DFT results

SnSi2CGe2 [P3m1]
functional: PBE
remark: doubtful: it includes the strain energy of another functional's geometry
formation energy per atom: 0.51 eV/atom

BeCd3O4 [I-42m]
functional: AM05
remark: doubtful: it includes the strain energy of another functional's geometry
formation energy per atom: -1.31 eV/atom

Ga2AlBN4 [Pm]
functional: PBEsol
formation energy per atom: -0.84 eV/atom

terbium cobalt silicide TbCo6Si6 [P6/mmm]
functional: PBE
formation energy per atom: -0.55 eV/atom

Pt6Li6Zn2SnGe [Fmm2]
functional: PBE
remark: doubtful: it includes the strain energy of another functional's geometry
formation energy per atom: -0.43 eV/atom

tungsten molybdenum telluride WMo3Te8 [P-6m2]
functional: optB88-vdW
remark: doubtful: it includes the strain energy of another functional's geometry
formation energy per atom: -0.12 eV/atom

CaCd2 [P6/mmm]
functional: r2SCAN
formation energy per atom: -0.37 eV/atom

In8Te3Se3S2 [P3m1]
functional: MS2
remark: doubtful: it includes the strain energy of another functional's geometry
formation energy per atom: -0.43 eV/atom

Eu-Mn-Ga-Al compound EuMnGaAl2 [Pnma]
functional: PBE+U
formation energy per atom: -0.22 eV/atom

Ru4AsP [P4mm]
functional: rev-vdW-DF2
remark: doubtful: it includes the strain energy of another functional's geometry
formation energy per atom: -0.06 eV/atom

vanadium tin telluride VSnTe4 [P2/m]
functional: rVV10
remark: not the ground state
formation energy per atom: -0.15 eV/atom

Ba2HfZrN4 [P4mm]
functional: PBE
remark: doubtful: it includes the strain energy of another functional's geometry
formation energy per atom: -1.39 eV/atom

Ni-V compound NiV2 [Fm-3m]
functional: PBE
formation energy per atom: 0.46 eV/atom

scandium aluminate (ScAlO3) [R3], R3 order with 50% unlike pairs
functional: PBEsol
formation energy per atom: -3.31 eV/atom

lithium silver indium selenide LiAgIn2Se4 [I-4]
functional: MACE-MPA-0+D3(BJ) (machine-learned potential)
formation energy per atom: -0.64 eV/atom

PdPt3Se3Te [Pm]
functional: PBEsol
formation energy per atom: -0.23 eV/atom

gallium nitride Ga4N [P-43m]
functional: LDA
formation energy per atom: 0.15 eV/atom

gallium scandium indium nitride GaScInN3 [P3m1]
functional: SevenNet-l3i5 (machine-learned potential)
formation energy per atom: -0.52 eV/atom

ZnSn2GeO4 [Cm]
functional: r2SCAN
remark: doubtful: it includes the strain energy of another functional's geometry
formation energy per atom: -1.33 eV/atom

Li2Pd [P6/mmm]
functional: PBE
formation energy per atom: -0.37 eV/atom

Pb3SSe2 [Immm]
functional: PBEsol
formation energy per atom: -0.54 eV/atom

KBa4Sb3O [I4/mcm]
functional: SevenNet-0 (machine-learned potential)
formation energy per atom: -1.34 eV/atom

Sn3Pb5Se7Te [Pm]
functional: LDA
remark: doubtful: it includes the strain energy of another functional's geometry
formation energy per atom: -0.44 eV/atom

Pb5SSe4 [R3m]
functional: AM05
remark: doubtful: it includes the strain energy of another functional's geometry
formation energy per atom: -0.35 eV/atom